First-principles data

[rev-vdW-DF2] TaW2B4 [Immm], neutral H in an interstitial position (H_{i}), 35-atom supercell: density of states within about 0.4 eV of the Fermi level = 0.321 states/eV per atom
[DFT (PBEsol)] Pt2Cu [P3m1], Pd dopant on a Pt site (PdPt) (site 1 of 4), 1 out of 24: density of states within about 0.4 eV of the Fermi level = 0.834 states/eV per atom
[hybrid DFT (HSE06)] BaZnGa [P6_3/mmc], Ca dopant on a Ba site (CaBa), 1 out of 8: density of states within about 0.4 eV of the Fermi level = 0.703 states/eV per atom
[hybrid DFT (HSE06)] Zr2Ta2MoC5 [C2/m], P substituting for C (next to 6 Ta), 1 in 15: density of states within about 0.4 eV of the Fermi level = 0.178 states/eV per atom
[hybrid DFT (HSE06)] LaPt2ZnSi [P4/nmm]: density of states within about 0.4 eV of the Fermi level = 0.554 states/eV per atom
[TASK] Sc6HfZrO12 [Pm]: density of states within about 0.4 eV of the Fermi level = 0.092 states/eV per atom
[DFT (r2SCAN)] W3Si5C8 [Cm], neutral W vacancy (site 2 of 3), 32-atom cell (remark: doubtful: the average over energy may be far from the value at the Fermi level itself, and can even change the other way): density of states within about 0.4 eV of the Fermi level = 0.159 states/eV per atom
[r2SCAN+D3(BJ)] SnWMoSeS5 [Cm]: density of states within about 0.4 eV of the Fermi level = 0.186 states/eV per atom, energy of mixing from SnWMoS6 and SnWMoSe6 in the Cm structure = 1.235 meV/atom
[BEEF-vdW] LaTi2FeO6 [R3], neutral Fe vacancy defect (VFe), 40-atom supercell: density of states within about 0.4 eV of the Fermi level = 0.427 states/eV per atom, spin polarisation near the Fermi level = -59.53 %, net spin moment of the cell = 10.11 μB, largest spin moment on one atom = 3.500 μB
[r2SCAN+SOC] Y4P3Se [I4/mmm], neutral P self-interstitial (P_{i}), 32-atom supercell: density of states within about 0.4 eV of the Fermi level = 0.239 states/eV per atom
[BLYP] La13Zn2 [P-1], Cd dopant on a Zn site (CdZn), 1 out of 4: density of states within about 0.4 eV of the Fermi level = 1.460 states/eV per atom
[BLYP] lautite (CuAsS) [Pnma]: density of states within about 0.4 eV of the Fermi level = 0.068 states/eV per atom
[MS-B86bl] Ti2IrCo2PtAl2 [P-4m2], neutral Ir vacancy defect (VIr), 32-atom supercell: density of states within about 0.4 eV of the Fermi level = 0.326 states/eV per atom, spin polarisation near the Fermi level = 79.01 %, net spin moment of the cell = 9 μB, largest spin moment on one atom = 1.409 μB
[DFT (r2SCAN)] LiRuO3 [C2/m]: density of states within about 0.4 eV of the Fermi level = 0.435 states/eV per atom
[DFT (r2SCAN)] Y2CdGe2 [P4/mbm], Sn substituting for Ge, 1 in 12: density of states within about 0.4 eV of the Fermi level = 0.278 states/eV per atom
[DFT-LDA] TaWSe4 [P-6m2], Sb dopant on a W site (SbW), 1 out of 4: density of states within about 0.4 eV of the Fermi level = 0.498 states/eV per atom